According to LDA, cubic NiSi (Fm-3m, cubic) (remark: doubtful: it includes the strain energy of another functional's geometry) has an E − E(Pnma) of 563.0 meV/atom.

At the HISS+SOC level, W4Si3Ge5 (Imm2) (at 15 GPa) shows an average volume per atom of 13.3 Å3/atom.

According to PET-OMat-S (machine-learned potential), Ti5S4 (I4/m) has an E_f of -1.29 eV atom⁻¹.

According to r2SCAN, CSi7 (Pmm2) has a GH of 80.54 GPa, an E_Hill of 194.1 GPa, a Poisson's ratio (Hill) of 0.205, an empirical Vickers hardness estimate of 12.16 GPa, a polycrystalline longitudinal sound velocity of 9.305 km s⁻¹ and a transverse acoustic velocity vT in polycrystalline form of 5.668 km s⁻¹.

At the r2SCAN+D3(BJ) level, trigonal Li2H6PtO6 (P-3, trigonal) (-2.25% equibiaxial strain in (0001)) shows an energy difference ΔE with respect to the unstrained lattice of 3.083 meV/atom and an average in-plane stress (σxx + σyy)/2 (tensile > 0) of -3.177 GPa.

According to PBEsol, tetragonal YSrSi4 (I-4m2, tetragonal) has a calculated VBM–CBM gap of 0.00 eV.

According to HSE06, rhombohedral GaScO3 (R32, rhombohedral) (remark: doubtful) has a reciprocal of the direction-averaged inverse hole effective mass of 1.384 mₑ.

At the SCAN level, tetragonal NiMg5 (P4/mmm, tetragonal) shows a N(E) within ~0.2 eV of EF of 0.431 states/eV per atom.